MnRu5Ga4 (space group P4/mmm) / DFT-PBEsol / transverse wave speed cT in a polycrystalline solid 3.232 km/s / elastic-constant Debye temperature TD 454.4 K
GdCoGe3 (space group I4mm) / DFT-PBEsol / transverse wave speed cT in a polycrystalline solid 2.572 km/s / elastic-constant Debye temperature TD 330.4 K
Fe3Pt4Cu (space group P4/mmm) / DFT-PBEsol / transverse wave speed cT in a polycrystalline solid 2.534 km/s / elastic-constant Debye temperature TD 355.5 K
SrMg₂Ti₂O₇ (space group P1, #1) / SevenNet-0 (machine-learned potential) / transverse wave speed cT in a polycrystalline solid 3.695 km/s / elastic-constant Debye temperature TD 543.0 K
Ta5Fe (space group P4/mmm) / DFT-r2SCAN / transverse wave speed cT in a polycrystalline solid 2.074 km/s / elastic-constant Debye temperature TD 270.4 K
Al₆As₅Sb (space group P3m1, #156) / DFT-PBEsol / transverse wave speed cT in a polycrystalline solid 3.121 km/s / elastic-constant Debye temperature TD 359.3 K
Ag₂CdSiSe₂Te₂ (space group Pm, #6) / PET-OMat-S (machine-learned potential) / transverse wave speed cT in a polycrystalline solid 1.606 km/s / elastic-constant Debye temperature TD 174.2 K
HfNbCrN3 (space group C2/m) / PET-OMat-S (machine-learned potential) (remark: not the ground state) / transverse wave speed cT in a polycrystalline solid 3.187 km/s / elastic-constant Debye temperature TD 483.5 K